First-principles data

- Si, potassium at a substitutional site: DFT-HSE06 (remark: a further charge may be stable) lowest stable charge state -1 e
- YAl3N4 (Cm), As on N's site, an ordered alloy, on the 2a site with 4 Al neighbours at a mean 2.02 Å: DFT-HSE06 (remark: a lower state may be missing; a further charge may be stable) lowest stable charge state 0.00 e
- rhombohedral AlF3, magnesium interstitial defect: DD-RSH-CAM (remark: a further charge may be stable; a lower state may be missing; the guest may have taken a host atom's site; this method missed its lab check) lowest stable charge state 0.00 e
- wurtzite CdS (P63mc), Si on S's site: DD-RSH-CAM (remark: a further charge may be stable; a charge may not be stable) lowest stable charge state -2 e
- Al7BN8 (Cm), H on N's site, an ordered alloy, on the 2a site with 1 B + 3 Al neighbours at a mean 1.83 Å: r2SCAN with HSE06 band edges (remark: a charge may not be stable; the carriers may be the host's own) lowest stable charge state -2 e
- bixbyite In2O3 (Ia-3), lanthanum on the indium site, on the 24d site with 6 O neighbours at a mean 2.19 Å: DFT-HSE06 lowest stable charge state 0.00 e
- sinoite (N2OSi2), tantalum interstitial defect: r2SCAN with HSE06 band edges (remark: a lower state may be missing; a further charge may be stable) lowest stable charge state -3 e
- As2Se3 (C2/m), interstitial Cr: r2SCAN+rVV10 with HSE06 band edges (remark: a lower state may be missing; a further charge may be stable; a charge may not be stable; this method missed its lab check) lowest stable charge state -1 e
- α-Al2O3, titanium interstitial defect: r2SCAN with HSE06 band edges (remark: a lower state may be missing; a further charge may be stable) lowest stable charge state 0.00 e
- InP (indium phosphide), platinum interstitial defect: r2SCAN+rVV10 with HSE06 band edges (remark: a lower state may be missing; a further charge may be stable) lowest stable charge state 0.00 e
- tetragonal OSn, ruthenium interstitial defect: DD-RSH-CAM (remark: a lower state may be missing; this method missed its lab check) lowest stable charge state 0.00 e
- AsGeSe (Pnna), boron interstitial defect: DFT-HSE06 (remark: a lower state may be missing; this method missed its lab check) lowest stable charge state -1 e